Calculated properties

Within r2SCAN+rVV10, polar orthorhombic (Pca21) Hf$_{0.5}$Zr$_{0.5}$O$_{2}$ with Ti on 12.5% of the cation sites ((001) film at 0% biaxial strain, one quasi-random Hf14Zr14Ti4O64 cell, uniform polarization reversal with the polar and spacer layers swapping roles) (remark: this method missed its lab check; real films switch at far lower fields) is found to have an intrinsic coercive field from the path's steepest slope (forward) of 12.0 MV/cm and an intrinsic coercive field from the path's steepest slope (backward) of 10.3 MV/cm.
The band of the symmetric Ti-Cl stretch of Cl bonded to Rh and Ti (mixed with the Rh-Cl stretch of Cl bonded to Rh and Ti; one mode per cell) at the reacting site after the step TiCl4 → TiCl3* + Cl* on bare Rh(111) (1.0 nm² cell) was studied in rev-vdW-DF2 (remark: the product may have lower forms), where its mean length of the stretching bonds equals 2.319 Å.
Interstitial Ni in C [Fd-3m] (charge +1, 1 unpaired electron) was studied in r2SCAN (remark: rough, as its electronic state depends on the k-points), where its distance from Ni to C (the nearest C) equals 1.66 Å, its distance from Ni to C (the 2nd to 3rd nearest C) equals 1.76 Å, its distance from Ni to C (the 4th to 5th nearest C) equals 1.82 Å, its distance from Ni to C (the 6th to 7th nearest C) equals 1.88 Å and its distance from Ni to C (the 8th to 9th nearest C) equals 1.99 Å.
An O atom (bonded to 1 In, 2 Ga and 1 Zn at 1.82 to 2.16 Å) in amorphous In-Ga-Zn oxide (In:Ga:Zn = 1:2:1) (defect-free, quenched sample 5) was studied in r2SCAN with semicore states (remark: such values missed their lab check; a learned potential made the glass), where its quadrupole coupling C_Q of ¹⁷O equals -2.37 MHz.
polar orthorhombic (Pca21) HfO2 with Sc on 6.25% of the cation sites and compensating vacancies on 1.56% of the O sites (clamped to the polar phase's (001) plane at +2% biaxial strain, in its own lowest orientation, one quasi-random Hf30Sc2O63 cell) was studied in LDA (remark: not checked against measurements), where its shortest edge of the pseudocubic cell equals 4.914 Å, its middle edge of the pseudocubic cell equals 5.076 Å and its longest edge of the pseudocubic cell equals 5.278 Å.
Vacancy-assisted zinc migration in Ti$_{2}$AlN [P6$_{3}$/mmc] (on Al's site, paired with a vacancy of Al) was studied in RPBE on r2SCAN geometries (remark: the same calculation in r2SCAN missed its lab check), where its activation energy of diffusion at a fixed vacancy concentration equals 0.72 eV.
Within G0W0@ωB97X-D3(BJ)//ωB97X-D3(BJ), gaseous ZrCl3(NiPr2) (name: trichloro(diisopropylamido)zirconium) (remark: not checked against measurements) is found to have a binding energy of occupied level 19 (counted from the highest, with levels of like energy grouped) of 22.8 eV, a binding energy of occupied level 20 (counted from the highest, with levels of like energy grouped) of 23.5 eV, a binding energy of occupied level 21 (counted from the highest, with levels of like energy grouped) of 24.1 eV, a binding energy of occupied level 22 (counted from the highest, with levels of like energy grouped) of 25.5 eV, a binding energy of occupied level 23 (counted from the highest, with levels of like energy grouped) of 28.0 eV and a binding energy of occupied level 24 (counted from the highest, with levels of like energy grouped) of 37.9 eV.
Within HSE06 on r2SCAN geometries, a Zn atom (bonded to 4 O; to 3 O without the defect; 3.96 Å from the defect) at an O vacancy (charge 0; the missing O was bonded to 1 In and 3 Zn; nearest metals Zn at 1.7 Å, In at 2.4 Å, Zn at 2.4 Å, Zn at 2.7 Å and Zn at 3.0 Å) in amorphous In-Zn oxide (In:Zn = 1:2) (remark: such values missed their lab check; a learned potential made the glass) is found to have a quadrupole coupling C_Q of ⁶⁷Zn of 19.8 MHz.
N at the Σ17 [001] (530) STGB in W (bcc) (interstitial, 3.42 solute atoms per nm²) was studied in r2SCAN (remark: the solute changed the boundary's structure), where its shortest N-W distance equals 2.01 Å, its Bader charge of the N solute equals -1.61 e and its expansion normal to the boundary, relative to the clean one equals 0.16 Å.
Within r2SCAN+rVV10, the ligand transfer Cl* + Htfac → tfac* + HCl (tfac = trifluoroacetylacetonate), which hands tfac to a top Hf atom (originally bonded to 4 O and 3 Cl) on chlorinated ($\bar{1}$11) facet of m-HfO$_{2}$ carrying 9.2 Cl per square nanometre (1.31 nm² cell) (remark: a far lower form of the product probably exists; includes the strain of a crowded layer) is found to have a length of the new O-Hf bond in the product of 2.13 Å.
Within ωB97M-V//ωB97X-D3(BJ), the gas-phase dissociation WOCl4(py)⁺ → WOCl3(py) + Cl⁺ (py: pyridine) (remark: not checked against measurements) is found to have a dissociation energy at 0 K of 5.87 eV.
Within r2SCAN+rVV10, a 5-layer stack of InSe in AbbA BccB CaaC AbbA CaaC stacking (sites lettered from the bottom, anions in capitals) (remark: not checked against measurements) is found to have a conduction band minimum relative to the vacuum above (at Γ) of -4.580 eV, a share of the conduction band minimum on layer 1 from the bottom of 12 %, a share of the conduction band minimum on layer 2 from the bottom of 22 %, a share of the conduction band minimum on layer 3 from the bottom of 27 %, a share of the conduction band minimum on layer 4 from the bottom of 24 % and a share of the conduction band minimum on layer 5 from the bottom of 14 %.
A C atom (bonded to H and 2 C; one of 2 alike) of intact adsorbed CoCp2 on bare NiSi(010), in the setting Pnma, whose b is the shortest axis (coverage 0.89 per nm²) was studied in r2SCAN on r2SCAN+rVV10 geometries (remark: the thin slab distorts; the surface is metastable, as it has a lower form; partly dissociated, with a bond stretched by over 18%; a bond of the surface opens), where its Bader charge of C (ground state) equals -0.04 e, its Bader charge of C (with the core hole, counting its charge) equals -1.25 e, its adsorbate's gain of Bader electrons with the core hole (which overstates the charge transfer) equals 0.71 and its range of the initial-state C 1s shifts over the like atoms (highest less lowest) equals 0.26 eV.
Within RPBE on rescaled rev-vdW-DF2 geometries, palladium replacing one molybdenum atom 2.4 Å beneath the silicon-terminated (10$\bar{1}$1) face of hexagonal MoSi$_{2}$ (remark: the same calculation in rev-vdW-DF2 missed its lab check on pure metals) is found to have a substitution energy (Pd taken from solid Pd, Mo returned to solid Mo) of 0.73 eV and a segregation energy (from the like site 4.6 Å deep, negative if this site is favored) of -0.64 eV.
Within r2SCAN+rVV10 on rev-vdW-DF2 geometries, an ordered monolayer of the sulfonic acid C6H6O3S (R-SO3H → RSO3* + H*, R = phenyl, H* on a surface anion) on clean GaN(10$\bar{1}$0) (2.43 molecules per nm², 2 per cell) (remark: not checked against measurements) is found to have a reaction energy per molecule (from the uncoated surface and the gas, negative if favourable) of -4.36 eV.
Within HSE06 on r2SCAN geometries, a Zn atom (bonded to 4 O; 3.67 Å from the defect) at interstitial H (charge -1; as H on metal; nearest metals Ga at 1.7 Å, Ga at 1.8 Å, Ga at 2.8 Å, Ga at 3.0 Å and Ga at 3.6 Å) in amorphous Ga-Zn-O with Ga:Zn = 5:1 (remark: such values missed their lab check; a learned potential made the glass; usually not the lowest form at this charge; includes a lasting rearrangement of the glass) is found to have a quadrupole coupling C_Q of ⁶⁷Zn of -13.5 MHz.
Within r2SCAN+rVV10, a free-standing (100) film of 8 cation layers cut from tetragonal (P42/nmc) ZrO2 (indexed on a 3.6 × 3.6 × 5.2 Å cell, 2×1 cell, bare) (remark: not checked against measurements; it may have no barrier to the lower form; only metastable) is found to have a spacing between cation layers 1 and 2 (counted from the face with the higher vacuum level) of 1.612 Å, a spacing between cation layers 2 and 3 (counted from the face with the higher vacuum level) of 1.947 Å, a spacing between cation layers 3 and 4 (counted from the face with the higher vacuum level) of 1.761 Å, a spacing between cation layers 4 and 5 (counted from the face with the higher vacuum level) of 1.847 Å, a spacing between cation layers 5 and 6 (counted from the face with the higher vacuum level) of 1.745 Å and a spacing between cation layers 6 and 7 (counted from the face with the higher vacuum level) of 1.969 Å.
acid hydrolysis of the Ge-Ge bond of GeH(GeH$_{3}$)$_{2}$-GeH$_{3}$ with H$_{3}$O⁺ in aqueous solution (germanium cluster model) (3 further explicit waters, etchant at 1 mol/L, dissociative path) was studied in ωB97M-V/C-PCM//B3LYP-D4 (remark: this method missed its lab check), where its Gibbs energy of the reactant complex relative to the separated reactants (25 °C) equals 56.2 kJ/mol, its Gibbs energy of the first transition state relative to the separated reactants (Ge-Ge breaks and H transfer, 25 °C) equals 210.7 kJ/mol, its Gibbs energy of the intermediate relative to the separated reactants (with the bond broken and nothing in its place, 25 °C) equals 183.0 kJ/mol and its Gibbs energy of the product complex relative to the separated reactants (25 °C) equals 69.1 kJ/mol.
Within LAK on r2SCAN geometries, an O atom (bonded to 2 Ga and 1 Zn at 1.84 to 1.99 Å) (the lower in coupling of 2 such) in amorphous Ga-Zn-O with Ga:Zn = 1:1 (defect-free, quenched sample 6) (remark: such values missed their lab check; a learned potential made the glass) is found to have a quadrupole coupling C_Q of ¹⁷O of 4.71 MHz.
gaseous GaMe2(iPr-amd) (name: (N,N'-diisopropylacetamidinato)dimethylgallium) was studied in ωB97X-D3(BJ), where its zero-point energy equals 8.650 eV.
The etch step (*Si)2SiI2 + I(g) → (*Si)SiI3 + *Si• (I• breaking the Si-Si back bond; once the site has reacted with 1 HI) on Si(111) whose top-layer Si atoms each carry one H (1.15 nm² cell) was studied in HSE06-D3(BJ)//r2SCAN+rVV10 with a CCSD(T) cluster correction (remark: not checked against measurements; without the halogen atom's spin-orbit coupling), where its adsorption energy before reaction (negative if bound) equals -0.46 eV.
Within r2SCAN, a Ga atom (bonded to 4 O; 3.55 Å from the defect) at an O vacancy (charge 0; the missing O was bonded to 3 Ga; nearest metals Ga at 1.5 Å, In at 2.2 Å, Ga at 2.8 Å, Ga at 2.9 Å and Ga at 3.4 Å) in amorphous In-Ga-O with In:Ga = 1:2 (remark: such values missed their lab check; a learned potential made the glass; the sign means little, as η is near 1) is found to have a quadrupole coupling C_Q of ⁷¹Ga of -17.4 MHz and a field-gradient asymmetry η of 0.96.
Within binary-encounter-Bethe (BEB) theory on G0W0 levels//ωB97X-D3(BJ), gaseous NFCl2 (name: dichlorofluoroamine) (remark: not checked against measurements) is found to have an electron-impact ionization rate coefficient (Maxwellian electrons, kT = 2 eV) of 1.1e-16 m³/s, an electron-impact ionization rate coefficient (Maxwellian electrons, kT = 3 eV) of 1.2e-15 m³/s, an electron-impact ionization rate coefficient (Maxwellian electrons, kT = 5 eV) of 9.2e-15 m³/s and an electron-impact ionization rate coefficient (Maxwellian electrons, kT = 10 eV) of 5.5e-14 m³/s.
interstitial H in non-crystalline In-Ge oxide of metal ratio In:Ge = 5:1 (mean over sites, Fermi level at the conduction band minimum, against ½H2) was studied in r2SCAN (remark: a learned potential made the glass; not checked against measurements; some of its traps are shallow in r2SCAN, and may ionise in a larger cell), where its formation energy (charge -1) equals 0.88 eV.
Within HSE06 on r2SCAN geometries, a Ga atom (with a share of the trapped electrons; neighbours O at 1.89, 1.91 and 1.92 Å; nearest metal Zn at 2.68 Å; 1.46 Å from the defect) at an O vacancy (charge 0; the missing O was bonded to 1 Ga and 2 Zn; nearest metals Ga at 1.5 Å, Zn at 1.5 Å, Zn at 1.8 Å, Ga at 3.1 Å and Zn at 3.2 Å) in amorphous Ga-Zn-O with Ga:Zn = 1:5 (remark: such values missed their lab check; a learned potential made the glass) is found to have a quadrupole coupling C_Q of ⁷¹Ga of -16.7 MHz and a field-gradient asymmetry η of 0.50.
the aqueous equilibrium [Ta(HPO4)(OH)4(H2O)]⁻ ⇌ [TaO(HPO4)(OH)3(H2O)]²⁻ + H⁺ (ligand, in any protonation state: phosphate) was studied in r2SCAN-D4/SMD//B3LYP-D4 with 12 explicit outer waters (remark: the same calculation in ωB97M-V/SMD missed its lab check; the method's mean absolute error on like measurements is 2.6 log units), where its pKa at 25 °C equals 1.5.
Within r2SCAN+rVV10//rev-vdW-DF2, the reaction SiH2I2* → SiHI2* + H* on Ni-terminated δ-Ni2Si(100) (axes b < a < c) precovered with 5.7 Cl per nm² (1.05 nm² cell) (remark: the same calculation in rev-vdW-DF2 missed its lab check on clean surfaces' barriers) is found to have a reverse activation barrier from the separately adsorbed products of 0.81 eV, an energy of the transition state relative to the gas-phase reactant of -1.64 eV and an energy of the transition state less that on the clean surface, both relative to the gas of 1.12 eV.
Within r2SCAN+rVV10, a Si atom (in C2H7NSi; bonded to H and N, and to N of the surface) of the adsorbed product of the step N-SiH(NMe2)2* + H → N-SiH(NMe2)* + HNMe2 (earlier: SiH(NMe2)3 binds at N-H and loses NMe2 as HNMe2) on β-Si$_{3}$N$_{4}$ (0001) facet functionalized with NH$_{2}$ at 6.0/nm² and NH at 6.0/nm² (coverage 0.67 per nm²) (remark: the product may have lower forms) is found to have a bond length Si-H of 1.50 Å, a bond length Si-N of 1.74 Å, a bond length Si-N (to the surface) of 1.71 Å and a height above the adsorbate-free surface's top heavy atom of 1.6 Å.
An O atom (in C2H7O3Si; bonded to C and Si; accepting an H bond from O) of the adsorbed product of the step O-Si(OMe)3* + H2O → O-Si(OH)(OMe)2* + MeOH (earlier: Si(OMe)4 binds at O-H and loses OMe as MeOH) on non-crystalline SiO$_{2}$ carrying 4.1 OH per nm² of surface (coverage 0.69 per nm²) was studied in r2SCAN+rVV10 (remark: one small patch, and a learned potential made the glass; the surface is metastable, as it has a lower form; the product may have lower forms), where its bond length O-C equals 1.43 Å, its bond length O-Si equals 1.64 Å, its hydrogen-bond length from H to its acceptor (accepted from O) equals 1.66 Å and its height above the adsorbate-free surface's top heavy atom equals 0.0 Å.
Within HSE06, chlorine on the oxygen site next to lithium on the gallium site in beta-Ga$_{2}$O$_{3}$ (charge +1, spin 1, on the Ga site with 4 O at a mean 1.84 Å and the O site with 3 Ga at a mean 1.91 Å, about Cs symmetry, nucleus: Ga with 4 O at 1.82 to 1.89 Å, 1.89 Å from the atom with the most spin, mean of 2 alike) (remark: the sign means little, as η is near 1) is found to have a quadrupole coupling eQVzz/h of ⁶⁹Ga of -24.6 MHz and a field-gradient asymmetry η of 0.91.
Within r2SCAN, interstitial In near the a-SiO$_{2}$/a-InGaZnO$_{4}$ interface (model 2) (2.3 Å into the amorphous InGaZnO4 from interface 1, bonded to 4 O at charge +3) (remark: one site in one model; shallow levels aren't counted; includes a wider rearrangement of the stack; the defect moves or rebonds away from this site) is found to have a stable charge across the gap of amorphous InGaZnO4 of 3 e.
Within LDA, substoichiometric polar Pca2_1 ZrO$_{2}$ with uncompensated oxygen vacancies occupying 1.56% of the O sublattice ((111) film at 0% biaxial strain, Zr32O63 cell, uniform polarization reversal with the polar and spacer layers swapping roles) (remark: not checked against measurements) is found to have a switching barrier of 39.6 meV per formula unit, an energy of the reversed state relative to the start, with the dopants left in place of 6.1 meV per formula unit and a spontaneous polarization (half the charge switched along c) of 57.4 μC/cm².